Computed values

Crystal  Symmetry  System  Functional  Result
rhombohedral ZnSnSSe  R3m, no. 160  neutral Se monovacancy, 28-atom supercell, referenced to the pure elements  rev-vdW-DF2  energy of formation 1.91 eV
tetragonal hafnium orthosilicate (HfSiO4)  I4_1/amd, no. 141  (110) facet, d_slab = 7.0 Å  DFT-PBE  average nearest-neighbor distance 1.740 Å; z_max − z_min of the slab's atomic positions 6.610 Å; minimum nearest-neighbour distance 1.645 Å
FeSi-type ruthenium monosilicide(001) surface  P2_13, no. 198  d_slab = 7.1 Å  PBE0  electron work function 4.84 eV
rhombohedral ZrHfC2(11-20) surface  R-3m, no. 166  d_slab = 8.3 Å  DFT (LDA)  electron work function 3.63 eV